Computed values

- monoclinic ZrO2 (P21/c), F on O's site next to Sc on Zr's site, charge +1, spin 1/2, on the O site with 3 Zr at a mean 2.09 Å, about C1 symmetry, nucleus: Zr with 7 O at 2.04 to 2.26 Å, 2.26 Å from the atom with the most spin: r2SCAN on HSE06 geometries (remark: the isotropic part lacks core polarization; in a test radical the isotropic part was over 25% off the all-electron value) ⁹¹Zr anisotropic hyperfine coupling constant b (A∥ = a + 2b) 0.47 MHz
- HfZrO4 (Pc), N on O's site next to Si on Hf's site, polar orthorhombic phase, Hf and Zr in alternate (001) planes, charge 0, spin 1/2, on the O site with 2 Hf and 1 Zr at a mean 2.11 Å, about C1 symmetry, nucleus: Zr with 6 O at 2.11 to 2.31 Å and 1 N at 2.32 Å, 2.32 Å from the atom with the most spin: PBEsol on HSE06 geometries (remark: this charge is never the stable one; the isotropic part lacks core polarization) ⁹¹Zr anisotropic hyperfine coupling constant b (A∥ = a + 2b) 0.32 MHz